Computed values

polar orthorhombic (Pca21) HfO2 ((111) film at +3% biaxial strain) was studied in PBEsol (remark: not checked against measurements), where its cell length a equals 5.303 Å, its unit-cell edge b equals 5.082 Å and its lattice constant c equals 5.088 Å.
a neutral Se atom interacting with a neutral Zr atom in vacuum (lowest electronic state found, spin-unrestricted) was studied in scalar-relativistic Hartree-Fock (remark: unlike r2SCAN's), where its Nα − Nβ at R = 0.3 Å equals 0.00, its Nα − Nβ at R = 1 Å equals 2 and its Nα − Nβ at R = 1.1 Å equals 4.
Within harmonic transition-state theory on RPBE//rev-vdW-DF2, SiHBr(ads) → SiBr(ads) + H(ads) on Si-terminated C54-phase TiSi2(111) is found to have a log10 of the forward rate coefficient in s⁻¹ at 200 °C of 6.2, a log10 of the forward rate coefficient in s⁻¹ at 300 °C of 7.4, a log10 of the forward rate coefficient in s⁻¹ at 400 °C of 8.3 and a log10(k_rev/s⁻¹) at 300 °C, per site at unit coverages of 9.3.
An In atom (bonded to 5 O at 2.04 to 2.30 Å) in a-InGaZnO4 at a low density of 5.53 g/cm³ (defect-free, quenched sample 1) was studied in r2SCAN (remark: such values missed their lab check, which had only other elements; a learned potential made the glass), where its C_Q(¹¹⁵In) equals -283 MHz and its electric-field-gradient (EFG) asymmetry η equals 0.87.
Within r2SCAN+rVV10, a 4-atom W cluster on bare β-Si3N4(0001) (lowest heaped or upright form) (remark: the surface is metastable, as it has a lower form) is found to have a shortest W-W distance in the cluster of 2.49 Å, a nearest-neighbor distance to a surface N atom of 1.99 Å, a sum of the Bader charges of the cluster atoms of 2.06 e, a net Hirshfeld spin moment of the cluster of 0.0 μB and an adhesion energy of the cluster to the support, without cluster relaxation energy (positive = attractive) of 13.75 eV.
Within r2SCAN with a full core hole, an O atom (neighbours Ga at 1.91 Å (which has 4 O), Ga at 1.91 Å (4 O), Zn at 2.08 Å (4 O), In at 2.31 Å (5 O)) in non-crystalline In–Ga–Zn oxide with [In]:[Ga]:[Zn] = 1:1:4 (defect-free, quenched sample 2, 1 eV broadening, energy scale calibrated to ZnO's measured peak) (remark: such values missed their lab check; a learned potential made the glass) is found to have an O K-edge absorption onset at a cross section of 0.25 Mb of 532.89 eV, an E_centroid (O K-edge XAS, 528–548 eV) of 538.41 eV and an O K-edge absorption peak energy (single peak) of 535.7 eV.
the aqueous oxidation of the Si-H bond of Si(OH)-H on an edge of a ten-atom cage cut from silicon and capped with H, as on a (100) face (a cluster model of silicon) by H2O2 (3 further explicit waters, etchant at 1 mol/L, multistep oxidation) was studied in LC-ωPBE-D3(BJ)/SMD//B3LYP-D4 (remark: this method missed its lab check; the change with temperature is unreliable), where its log10(k_Eyring/s⁻¹) per bond at 80 °C with 1 mol/L etchant equals -9.5.
C on O's site next to Sn on Ga's site in β-Ga2O3 [C2/m] (charge -1, at a 4-fold site of O and a 6-fold site of Ga, C1 symmetry, atom: the defect's C, with 3 Ga and 1 Sn as neighbours) was studied in r2SCAN, where its maximum eigenvalue of the atom's 3×3 on-site Hessian block (all other atoms frozen) equals 34.2 eV/Å², its on-site force constant along the intermediate principal axis (all other atoms fixed) equals 23.0 eV/Å² and its self-force constant along the softest principal axis with the rest of the lattice frozen equals 20.3 eV/Å².
a neutral Na atom interacting with a neutral V atom in vacuum (lowest electronic state found, relative to the separate atoms) was studied in scalar-relativistic PBE0 (remark: not checked against measurements), where its pair interaction energy at an interatomic distance of 1.6 Å equals 4.767 eV, its pair interaction energy at an interatomic distance of 1.8 Å equals 2.399 eV, its pair interaction energy at an interatomic distance of 2 Å equals 0.997 eV, its pair interaction energy at an interatomic distance of 2.2 Å equals 0.153 eV, its pair interaction energy at an interatomic distance of 2.4 Å equals -0.321 eV and its pair interaction energy at an interatomic distance of 2.6 Å equals -0.571 eV.
Within HISS, an O vacancy with added N near the interface of amorphous HfO2 on amorphous InGa3Zn2O8 (2.5 Å into the amorphous InGa3Zn2O8 from interface 1) (remark: one site in one model; includes a wider rearrangement of the stack; a lower structure may be missing; not checked against measurements) is found to have a dissociation energy for release of a free N atom, defect charge q = +2 in both initial and final states of 2.56 eV.
Within r2SCAN+rVV10, monoclinic P21/c Hf0.5Zr0.5O2 co-doped with Al (6.25%) and Ta (6.25%) on the cation sublattice (clamped to the polar phase's (001) plane at +2% biaxial strain, in its own lowest orientation, one quasi-random Hf14Zr14Al2Ta2O64 cell) is found to have a V/N_cation of 34.34 Å3 and a σin-plane, mean (+ tensile, − compressive) of 0.8 GPa.
Within HSE06 on r2SCAN+rVV10 geometries, Mg-Hf codoped zincblende AlN with 12.5% and 12.5% of the cations replaced, respectively (stress-free, one quasi-random Al36Mg6Hf6N48 cell) (remark: this method missed its lab check) is found to have a theoretical bandgap (counting any defect levels) of 3.29 eV.
Within B2GP-PLYP-D3(BJ)//ωB97X-D3(BJ), the gas-phase dissociative ionization e⁻ + GaMe(CF3) → Ga(CF3) + CH3⁺ + 2 e⁻ (remark: not checked against measurements) is found to have a minimum energy thermochemically required for the reaction at 0 K of 11.06 eV.
The etch step CH3Cl(g) → CH3 (on 2 Cu) + Cl (on 4 Cu) (CH3Cl breaking its C-Cl bond) on bare Cu(100) surface (1.01 nm² cell) was studied in RPBE//r2SCAN+rVV10 (remark: not checked against measurements), where its binding energy of the reactant on the surface before reaction (negative if bound) equals 0.19 eV and its energy change from the separated reactants to the product equals -0.53 eV.
Within rev-vdW-DF2, the reaction N2H4* + F* → NH2NH* + HF* on Mo(111) (remark: not checked against measurements) is found to have a reaction energy for separately adsorbed reactants and products of 0.36 eV.
A Ga atom (neighbours O at 1.84, 1.86, 1.88, 2.00 and 2.24 Å; nearest metal In at 2.83 Å) in non-crystalline In–Ga–Zn oxide with [In]:[Ga]:[Zn] = 2:2:1 (defect-free, quenched sample 1) was studied in r2SCAN ΔSCF (remark: not checked against measurements; a learned potential made the glass), where its Ga 2p chemical shift in binding energy, referenced to the average of all Ga sites in the defect-free film equals -0.08 eV.
An O atom (bonded to 3 Ga; 3.88 Å from the defect) at an O vacancy (charge +2; the missing O was bonded to 1 In and 2 Ga; nearest metals Ga at 2.4 Å, In at 2.5 Å, Ga at 2.9 Å, Ga at 2.9 Å and Ga at 3.3 Å) in non-crystalline In–Ga–Zn oxide with [In]:[Ga]:[Zn] = 1:4:1 was studied in HSE06 on r2SCAN geometries (remark: such values missed their lab check; a learned potential made the glass), where its oxygen-17 quadrupolar coupling C_Q equals 5.28 MHz.
a neutral Li atom interacting with a neutral Ni atom in vacuum (lowest electronic state found, relative to the separate atoms) was studied in scalar-relativistic PBE0 (remark: not checked against measurements), where its pair interaction energy at an interatomic distance of 0.3 Å equals 713.3 eV, its pair interaction energy at an interatomic distance of 0.35 Å equals 480.3 eV, its pair interaction energy at an interatomic distance of 0.4 Å equals 336.4 eV, its pair interaction energy at an interatomic distance of 0.45 Å equals 243.6 eV, its pair interaction energy at an interatomic distance of 0.5 Å equals 180.7 eV and its pair interaction energy at an interatomic distance of 0.6 Å equals 102.8 eV.
the reaction ScCp2Cl(g) + 4 Al(CH3)3(g) + H2(g) → Al3Sc(s) + AlCl(g) + 2 CpH(g) + 12 CH3(g) was studied in ωB97M-V with measured sublimation enthalpies and rev-vdW-DF2's formation energy of the solid (remark: this method missed its lab check), where its enthalpy of reaction at 298 K equals 24.01 eV.
Within ωB97M-V//ωB97X-D3(BJ), the gas-phase dissociative electron attachment e⁻ + TeCl(SMe) → TeCl + SMe⁻ (remark: not checked against measurements) is found to have a minimum energy thermochemically required for the reaction at 0 K of 0.36 eV.
Within DD-r2SCAN, interstitial tungsten (W_{i}) in wurtzite GaN (net spin 1 μB at charge +5 and 0 μB at charge +4) (remark: an unsure charge correction) is found to have a (5+/4+) transition level above the valence band of 0.57 eV and a (5+/4+) transition level below the conduction band of 3.12 eV.
Within r2SCAN-D4/SMD//B3LYP-D4, the aqueous cleavage of the Si-N bond of Si(NH2)2(OH)-NHSiH3 (a cluster model of silicon nitride) by H2PO4⁻ (3 further explicit waters, etchant at 1 mol/L, associative path) (remark: this method missed its lab check; the change with temperature is unreliable; ωB97M-V's Si-N barriers are far below those from measured etch rates) is found to have a log10(k_Eyring/s⁻¹) per bond at 80 °C with 1 mol/L etchant of 6.9 and a log10(k_Eyring/s⁻¹) per bond at 160 °C with 1 mol/L etchant of 6.2.
Within ωB97M-V//ωB97X-D3(BJ), the gas-phase dissociation MgCl(SH)⁻ → Mg(SH) + Cl⁻ (remark: not checked against measurements) is found to have an E_diss at 0 K of 2.12 eV.
Within r2SCAN, wurtzite-type ZnO with cadmium substituted on 25% of the cation sites (stress-free, one quasi-random Zn36Cd12O48 cell, single domain) (remark: the same calculation in r2SCAN+rVV10 missed its lab check) is found to have a piezoelectric charge coefficient (d33) of 17.2 pm/V, a piezoelectric charge coefficient (d31) of -8.2 pm/V, a piezoelectric charge coefficient (d15) of -16.2 pm/V and a substrate-clamped piezoelectric response d33,f along c of 7.56 pm/V.
Within ωB97X-D3(BJ), gaseous MoCl5(SH)⁻ (doublet, anion of: pentachloro(sulfanyl)molybdenum) is found to have a Hirshfeld charge on Mo of 0.58 e, a lowest Cl Hirshfeld atomic charge of -0.35 e, a most positive chlorine Hirshfeld atomic charge of -0.26 e, a net charge on the sulfhydryl group from Hirshfeld population analysis of -0.16 e, a Hirshfeld spin population ρ_spin(Mo) of 0.85 and a lowest Hirshfeld spin population on a single Cl atom of 0.00.
the gas-phase reaction Ga(NEtMe) → Ga + NEtMe was studied in PBE0-D3(BJ) (remark: not checked against measurements), where its ΔH_diss(298 K) of the bond equals 292.4 kJ/mol and its ΔrS(298 K, 1 bar) equals 134 J/(mol K).
Interstitial cobalt (Co_{i}) in 4H-SiC (net spin 1 μB at charge 0 and 0 μB at charge -1) was studied in HSE06 (remark: one charge is never the lowest (negative U); such values missed their lab check), where its spectral width of the emission at T = 0 K (e⁻ capture, initial q = 0) equals 0.36 eV and its FWHM at 0 K of the luminescence from hole capture by a centre of charge -1 equals 0.38 eV.
Within r2SCAN+rVV10, RuO4 adsorbed on hydroxylated wurtzite ZnO(0001), with 5.6 bridging OH per nm² (1.08 nm² cell) (remark: not checked against measurements; includes a rearrangement of the surface; the polar slab has an unscreened field) is found to have a molecular ΔE_ads (negative for binding) of -1.18 eV.
A Ga atom (bonded to 4 O; 3.92 Å from the defect) at an O vacancy holding one H (charge +1; as H on metal; the missing O was bonded to 3 Ga; nearest metals Ga at 1.8 Å, Ga at 2.2 Å, Ga at 2.4 Å, Ga at 3.3 Å and Ga at 3.5 Å) in amorphous oxide of Ga and Zn in the atomic ratio 5:1 was studied in LAK on r2SCAN geometries (remark: such values missed their lab check; a learned potential made the glass), where its NQCC C_Q for Ga-71 equals -15.6 MHz.
Within r2SCAN, interstitial H in a non-crystalline In-Ga-Zn mixed oxide (In:Ga:Zn = 1:3:2 by moles of metal) (charge -1, with H bonded to Ga at 1.58 Å, and 2.54 Å from the nearest O) (remark: a learned potential made the glass; this method's wavenumbers just missed their lab check) is found to have a maximum harmonic vibrational wavenumber of H of 1819 1/cm and a Bader charge of the hydrogen atom of -0.42 e.
Tetrakis(dimethylamido)hafnium adsorbed on a full inhibitor layer of bis(dimethylamino)dimethylsilane (bound by SiMe2(NMe2)2 → SiC4H12N* + C2H6N*; 1.3 per nm²) on bare W(110) surface (1.48 nm² cell) was studied in transition-state theory on r2SCAN+rVV10 (remark: not checked against measurements; with estimated vibrations), where its Arrhenius Ea for molecular desorption at 250 °C equals 0.66 eV, its log10 of the prefactor of molecular desorption in s⁻¹ at 250 °C equals 19.1, its log10 of the molecular desorption rate constant in s⁻¹ at 150 °C equals 11.2 and its log10 of the molecular desorption rate constant in s⁻¹ at 250 °C equals 12.7.
Within rev-vdW-DF2, the reaction TiF4* → TiF3* + F* on Al-terminated γ-TiAl(110) (remark: this method missed its lab check) is found to have a forward activation barrier from the adsorbed reactant of 1.06 eV and a transition-state energy referenced to the vapour-phase reactant of -1.44 eV.